{"formula": "rock-salt CsF", "sg": "Fm-3m", "xc": "PBE0", "calculated max. energy gap near E_F [eV]": 8.119, "calculated HOMO-LUMO energy gap ΔE_HL [eV]": 8.119, "measured": "band gap = 9.9 eV (rocksalt)"}
{"formula": "Al₃P₂As", "sg": "P3m1, #156", "case": "(112̄0) face, 5.9 Å slab", "xc": "HSE06@PBE", "calculated band-gap energy [eV]": 1.02}
{"formula": "tungsten (W)", "sg": "Im3̄m, #229", "xc": "rVV10", "density of electronic states g(E) within roughly 0.2 eV on either side of the Fermi level [states/eV per atom]": 0.445, "average band velocity magnitude at E_F [10⁵ m/s]": 8.159}
{"formula": "SnMg₂SiO₆", "sg": "R3, #146", "xc": "DFT (PBE)", "calculated density [g/cc]": 4.702, "mean distance to the closest neighbouring atom [Å]": 1.898, "length of lattice vector a [Å]": 5.086, "c-axis lattice parameter [Å]": 13.78, "mean bond length at the Si site for 6-fold coordination [Å]": 1.839, "mean bond length at the Sn site for 6-fold coordination [Å]": 2.090}
{"formula": "In₃ScY₂N₆", "sg": "C2, #5", "xc": "PET-OMat-S+D3(BJ) (machine-learned potential)", "bulk modulus [GPa]": 164}
{"formula": "tungsten sulfoselenide (WSeS)", "case": "freestanding sheet", "xc": "DFT (r2SCAN)", "remark": "doubtful: the cell and its end members may not have kept one structure", "mixing energy relative to isostructural WSe₂ and WS₂ sheets [meV atom⁻¹]": -1.05}
{"formula": "epsilon-iron monosilicide", "case": "(001) face, 6.6 Å slab", "xc": "DFT (r2SCAN)", "γ_surf [J m-2]": 2.02}
{"formula": "ordered GaP₀.₅As₀.₅", "sg": "P3m1, #156", "case": "(112̄0) face, 7.9 Å slab", "xc": "HSE06@PBE", "calculated band-gap energy [eV]": 2.18, "measured": "bulk GaP0.5As0.5 (alloy, F-43m): band gap = 2.05 eV"}
{"formula": "In2Ga3AlN6", "sg": "P3m1", "case": "C substituting for N (site 2 of 6), 1 in 18", "xc": "DFT (PBE)", "ΔE_sub [eV]": 3.40}
{"formula": "ordered Si₁.₅Ge₀.₅C", "sg": "Imm2, #44", "xc": "DFT (r2SCAN)", "density of electronic states g(E) within roughly 0.4 eV on either side of the Fermi level [states/eV per atom]": 0.120}
{"formula": "gamma-brass Zn₁₁Ir₂", "case": "Ni-on-Ir substitution, 1 out of 4", "xc": "PET-OMat-S (machine-learned potential)", "ΔE_sub [eV]": 0.27}
{"formula": "GeSi₅", "sg": "Imm2, #44", "case": "(100) face, H-terminated 7.8 Å slab", "xc": "DFT (PBE)", "remark": "doubtful: it includes the strain energy of another functional's geometry", "excess energy per unit surface area vs. the bulk and free H₂ molecules [J m-2]": 0.133}